{"formula": "monoclinic TaCuCa2O6", "sg": "P21/c", "xc": "hybrid DFT (HSE06)", "theoretical E_g^dir [eV]": 2.46}
{"formula": "orthorhombic CuCsTe4", "sg": "P212121", "xc": "DFT (r2SCAN)", "high-frequency dielectric constant ε_∞ (r2SCAN)": 13.69}
{"formula": "TaNbO4", "sg": "P21", "xc": "DFT (r2SCAN)", "cell volume per atom [A^3/atom]": 11.7}
{"formula": "monoclinic MoWO2Cl4", "sg": "C2/m", "xc": "r²SCAN+U+rVV10", "calculated density [g/cm3]": 4.68, "energy relative to competing phases [meV atom⁻¹]": 74}
{"formula": "orthorhombic CuSiO", "sg": "C222", "xc": "DFT (r2SCAN)", "calculated density [g/cm3]": 4.27, "energy relative to competing phases [meV atom⁻¹]": 93, "cohesion energy [eV/atom]": 5.25, "electronic DOS g(E_F) [per eV per atom]": 0.13}
{"formula": "tetragonal Be3Fe4Si", "sg": "I4/mcm", "case": "double counting: fixed, bands: pbesol, kelvin: 600", "xc": "PBEsol+DMFT at 600 K with a fixed double counting", "magnetic-ion PDOS normalized to the total DOS at the poorer DMFT gap edge (0 when the gap is absent or determined by a wide band) [%]": 0.00}
{"formula": "monoclinic Pt5CrGe6", "sg": "P21/m", "xc": "DFT (r2SCAN)", "cell volume per atom [A^3/atom]": 16.3}
{"formula": "monoclinic Au2NiAs2", "sg": "P21/c", "xc": "r²SCAN+rVV10", "cell volume per atom [A^3/atom]": 17.1}
{"formula": "triclinic Cu2GeO5", "sg": "P-1", "xc": "DFT (r2SCAN)", "magnetic moment [Bohr magnetons per atom]": 0.25}
{"formula": "orthorhombic Ba2Sr3B3O9Cl", "sg": "C2221", "xc": "DFT (r2SCAN)", "calculated density [g/cm3]": 4.40, "energy relative to competing phases [meV atom⁻¹]": 14}
{"formula": "hexagonal BeMn3Nb3SiP", "sg": "P-6", "xc": "DFT (r2SCAN)", "calculated density [g/cm3]": 6.83, "cohesion energy [eV/atom]": 5.09, "electronic DOS g(E_F) [per eV per atom]": 0.585}
{"formula": "zinc-blende LiI", "sg": "F-43m", "xc": "the relaxation of a second structure type (r²SCAN)", "change in DFT band gap on transformation to the rock-salt structure [eV]": -0.06, "volume difference of the rock-salt polymorph relative to the original structure [%]": -17.2}
{"formula": "tetragonal MnGeSb2", "sg": "I-42d", "xc": "r²SCAN+rVV10", "formation energy from the elements [eV/atom]": 0.06}
{"formula": "CsNa2YAl2V8Si14O46", "sg": "P1", "xc": "r²SCAN+U+rVV10", "theoretical bandgap [eV]": 0.57}
{"formula": "monoclinic Rh2Ni2O5", "sg": "C2/c", "xc": "r²SCAN+U", "calculated density [g/cm3]": 7.42, "energy relative to competing phases [meV atom⁻¹]": 109}
{"formula": "ramsdellite MnO2", "sg": "Pnma", "case": "(100) surface", "xc": "r²SCAN+U", "γ_surf [J/m^2]": 0.93}